Crystal & Space group & System & Theory & Remark & Result \\
\hline
Sn6GeSi5 & P1 & neutral Si vacancy (site 1 of 5), 24-atom cell, from the pure elements & PBE+D3 & doubtful: it includes the strain energy of another functional's geometry & energy of formation 0.66 eV \\
GeNiPtSi & Pmn2$_{1}$, no. 31 & - & PBEsol & - & calculated band gap E$_{g}$ 0.00 eV \\
quartz (silica) & P3$_{2}$21, no. 154 & nitrogen on the oxygen site ($\mathrm{N_{O}}$), 1 out of 18 & PBE & - & net μ$_{spin}$ per cell 1 μ_B; maximum site-projected spin moment 0.292 μ_B \\
Sn2SeTe & R-3m & (11-20) surface, 8.6 Å film & PET-OMAD-S (machine-learned potential) & - & specific surface energy 0.30 J m-2 \\
CdNSbSi & P3m1, no. 156 & (11$\bar{2}$0) facet, 3.9 Å thin film & PBE & - & specific surface energy 0.28 J m-2 \\
Fe-Co-Ni compound FeCo$_{2}$Ni$_{4}$ & R$\bar{3}$m, no. 166 & - & PBEsol & - & calculated band gap E$_{g}$ 0.00 eV \\
TaMo3S6Se2 & Pm & Cl substituting for S (site 2 of 6), 1 in 12 & PBE & doubtful & average DOS within approximately ±0.4 eV of the Fermi level 0.153 states/eV per atom \\
W-Mo compound W$_{5}$Mo$_{2}$ & Fmmm, no. 69 & (100) facet, 4.8 Å thin film & PBE & - & average DOS within approximately ±0.2 eV of the Fermi level 0.980 states/eV per atom \\
magnesium zinc sulfide MgZn$_{4}$S$_{5}$ & I$\bar{4}$, no. 82 & - & PBEsol & - & softest optical mode frequency at q = 0 (negative if unstable) 93.32 cm^-1; direction-averaged optical dielectric constant 5.607; directionally averaged long-wavelength refractive index 2.368; birefringence n$_{∥}$ − n$_{⊥}$ relative to the optic axis -0.001 \\
NbPt2 & Immm & (001) surface, 8.5 Å film & PBE & - & work function φ 5.23 eV \\
tin zinc oxide Sn$_{2}$ZnO$_{3}$ & P2$_{1}$/m, no. 11 & 2D form, number of layers: 2 & PBE+D3(BJ) & - & energy of cleavage 0.17 J m-2 \\
CGeSi$_{2}$ & R3m, no. 160 & (11$\bar{2}$0) facet, 10.0 Å thin film & PBEsol & - & specific surface energy 0.55 J m-2 \\
HfTiS4 & Pc & (010) surface, 18.6 Å film & PBE & - & specific surface energy 0.76 J m-2 \\
Ag$_{2}$AlCo$_{2}$GaO$_{6}$ & Pmm2, no. 25 & - & PBE+rVV10L & not the ground state; doubtful: it includes the strain energy of another functional's geometry & excess enthalpy over a mechanical mixture of Pmn21 AgCoGaO$_{3}$ and Pmn21 AgCoAlO$_{3}$ 4.449 meV atom⁻¹ \\
Cd2ZnTe3 & P3m1 & (11-20) surface, 9.1 Å film & PBE & - & ionization potential 5.29 eV \\
Zr-Ni compound ZrNi$_{5}$ & F$\bar{4}$3m, no. 216 & - & r2SCAN & doubtful & average DOS within approximately ±0.4 eV of the Fermi level 0.975 states/eV per atom \\
Pd5GaAs & P4/mmm & Zn substituting for Ga, 1 in 4 & PBEsol & - & unit cell dimension a 3.934 Å; lattice parameter c 6.831 Å; ⟨d$_{NN}$⟩ (dopant site, 12-fold coordination) 2.756 Å; relative change in mean atomic volume -0.040 % \\
La-Au-Zn compound La$_{2}$AuZn & P4/mmm, no. 123 & (110) facet, 8.0 Å thin film & PBE & - & average DOS within approximately ±0.2 eV of the Fermi level 1.092 states/eV per atom \\
yttrium niobate (YNbO$_{4}$) & P2$_{1}$, no. 4 & - & PBE & doubtful: it includes the strain energy of another functional's geometry & heat of formation -3.09 eV per atom \\
tin magnesium oxide SnMgO$_{2}$ & Aem2, no. 39 & 2D form, number of layers: 3 & rev-vdW-DF2 & - & effective mass of electrons 0.53 m0 \\
Ge2STe & Cm & Cu substituting for Ge (site 4 of 4), 1 in 16 & PBEsol & - & substitutional energy 0.49 eV \\
Li2AgIn2 & R3m & neutral Li vacancy (8-fold site), 35-atom cell, from the pure elements & PBE+D3 & doubtful: it includes the strain energy of another functional's geometry & energy of formation 0.66 eV \\
Ta6Ni16Si7 & Fm-3m & Bi substituting for Si (site 1 of 2), 1 in 7 & PBEsol & - & unit cell dimension a 11.27 Å; ⟨d$_{NN}$⟩ (dopant site, 8-fold coordination) 2.430 Å; relative change in mean atomic volume 4.079 % \\
CdHgSSe & R3m, no. 160 & (11$\bar{2}$0) facet, 4.2 Å thin film & PBEsol & - & electron affinity χ 4.09 eV \\
cubic perovskite cesium magnesium fluoride & - & indium on the magnesium site ($\mathrm{In_{Mg}}$), 12.5% In-doped & HSE06@PBE & - & calculated largest eigenvalue gap in the neighborhood of the Fermi level 4.475 eV; calculated gap between the highest occupied and lowest unoccupied levels 1.371 eV; net μ$_{spin}$ per cell 1 μ_B; maximum site-projected spin moment 0.335 μ_B \\
potassium mercury antimonide KHgSb & P$\bar{6}$m2, no. 187 & indium on the mercury site ($\mathrm{In_{Hg}}$), 1 out of 8 & PET-OMat-S (machine-learned potential) & - & substitutional energy 0.29 eV \\
BST50 (BaSrTi$_{2}$O$_{6}$) & Imm2, no. 44 & - & PW91 & - & average volume per atom 12.8 Å^3/atom \\
iridium nickel silicide Ir$_{2}$NiSi$_{6}$ & Immm, no. 71 & (100) facet, 3.9 Å thin film & RPBE & - & average DOS within approximately ±0.2 eV of the Fermi level 0.527 states/eV per atom \\
hafnium tin oxide HfSnO$_{4}$ & Cmmm, no. 65 & - & HSE06@PBE & - & calculated largest eigenvalue gap in the neighborhood of the Fermi level 4.170 eV; calculated gap between the highest occupied and lowest unoccupied levels 4.170 eV \\
gallium selenide (GaSe) & - & neutral missing selenium atom ($\mathrm{v_{Se}}$) in a sheet, -0.8% in-plane biaxial strain, 36-atom supercell & PBEsol & - & z$_{max}$ − z$_{min}$ of the atomic positions 5.126 Å; average outward displacement of the defect's nearest neighbors -0.299 Å; greatest distance moved by any host atom 0.361 Å \\
AsK$_{4}$PZn & R3m, no. 160 & - & r2SCAN & doubtful & direction-averaged optical dielectric constant 4.399 \\
AlAuC$_{2}$N$_{4}$ & C2/m, no. 12 & - & rSCAN & - & calculated largest eigenvalue gap in the neighborhood of the Fermi level 2.341 eV; calculated gap between the highest occupied and lowest unoccupied levels 2.341 eV \\